rev-vdW-DF2 gives a (001)-oriented slab of Pd4W (about 8 Å thick, with Ag for the outermost Pd) a work function Φ of 4.72 eV. AM05 predicts that CrTa3 [Fm-3m, cubic] has a calculated energy band gap of 0.00 eV. r²SCAN-L predicts that a neutral C interstitial in Hf3Nb3TiC7 [Cm] (42-atom cell, from the pure elements) (remark: doubtful: it includes the strain energy of another functional's geometry) has a defect formation enthalpy ΔH_f of 3.40 eV. DFT-r2SCAN predicts that Cd3SeTe2 [C222, orthorhombic] has a cell parameter a of 6.423 angstrom, a cell length b of 19.23 angstrom and a length of lattice vector c of 6.413 angstrom. DFT-r2SCAN gives pyrite-type PbO2 [Pa-3] a calculated energy band gap of 0.00 eV. Experiment gives PbO2 (β, P42/mnm) an optical gap of 1.7 eV. DFT-r2SCAN gives Sc2SbSe [Pmmn] an atomic volume of 23.5 Å3/atom. DFT-PBEsol predicts that a substitutional Pb impurity at the In site in Ga2InAs3 [C222_1, orthorhombic] (1 in 4) (remark: doubtful: it relaxed to a cell whose proportions differ from the given one's by over 8%) has a calculated E_gap (HOMO-LUMO) of 0.000 eV. PET-OMat-S+D3(BJ) (machine-learned potential) predicts that a substitutional Zn impurity at the Ag site in a sheet of HfAg2Cl6 (1 in 8) has a substitution energy of -0.33 eV.